crystal	symmetry	theory	remark	theoretical electronic band gap [eV]
RbAgAl₂Br₈	P3̄	HSE06 hybrid DFT	-	4.45
Rb₃Cu₂F₇	I4/mmm	HSE06 hybrid DFT	-	2.74
BaBe₂H₆	C2/c	HSE06 hybrid DFT	-	3.58
C₅H₄MgN₂O₅	P2₁	HSE06 hybrid DFT	-	4.61
TiVS2	Pmma	HSE06 hybrid DFT	-	0.73
Ca₂Ga₃	Fdd2	r2SCAN meta-GGA	-	0.00
PbPuRuO6	P-31c	HSE06 hybrid DFT	-	1.74
Y₂TiS₅	Pnma	HSE06 hybrid DFT	-	1.70
TlY₂AgS₄	Cmcm	r2SCAN meta-GGA	-	1.36
C17H17NO2S	P-1	r²SCAN+rVV10	-	3.13
SrCuCrS3	P21/m	HSE06 hybrid DFT	-	1.48
Ca₃HoSb₃	Cc	HSE06 hybrid DFT	4f levels left out	0.97